Computed values

Q: What does DFT-PBEsol give for tetragonal SnAuAg in I4/mmm (+1.5% uniaxial deformation along [110]) (remark: doubtful)?
A: The strain energy per atom is 1.674 meV atom⁻¹.

Q: What does PET-OMAD-S (machine-learned potential) give for tetragonal GeSc2Se2Te2 in I-4m2 (uniaxially strained by +2.25% along [100], zero transverse strain)?
A: The strain energy per atom is 5.143 meV atom⁻¹ and the longitudinal stress in uniaxial tension (+) or compression (−) is 2.720 GPa.

Task: estimate the PET-MAD-S 1.6 (machine-learned potential) result for monoclinic Ti2Hf2CN3 in Cm (under biaxial strain of -0.8% in the (001) plane).
Answer: strain energy per atom 2.167 meV atom⁻¹ and mean in-plane stress σ_∥ (positive = tensile) -4.135 GPa

Q: What does DFT-PBEsol give for Cd2HgTe3 in I-4m2 (-0.8% biaxial strain in the (001) plane)?
A: The strain energy per atom is 0.624 meV atom⁻¹ and the mean in-plane stress σ_∥ (positive = tensile) is -0.327 GPa.